DFT results

compound; space group; system; method; remark; result
AlN; P63mc; ordered alloy with S on 1 of 8 N sites, wurtzite structure, neutral Al8N7S cell of symmetry P3m1, in tension along [0001], other stresses relaxed; HSE06 on r2SCAN geometries; "not checked against measurements; earlier instabilities weren't tested"; tensile σ_ideal (estimated at r2SCAN ε_peak) 30.5 GPa
InP; F-43m; in tension along [111], other stresses relaxed; PBEsol; the same calculation in r2SCAN missed its lab check; ideal strength in tension (first peak of the true stress vs. strain curve) 12.5 GPa
Ge; Fd-3m; ordered substitutional alloy with Pb occupying 1/16 of the Ge sites, charge-neutral Ge15Pb cell with F-43m symmetry, under [111] uniaxial tensile stress, remaining stresses zero; PBEsol; "not checked against measurements; earlier instabilities weren't tested"; "ideal strength in tension (first peak of the true stress vs. strain curve) 11.2 GPa; engineering tensile strain at peak stress 16.2 %; ideal tensile strength change (σ_alloy − σ_host)/σ_host -17.6 %"
Mo; Im-3m; uniaxial tension along [111] superimposed on a constant hydrostatic pressure of 8 GPa, other stress components relaxed, stress and strain relative to the hydrostatic state; PBEsol; not checked against measurements; "ideal strength in tension (first peak of the true stress vs. strain curve) 35.4 GPa; engineering tensile strain at peak stress 22.5 %"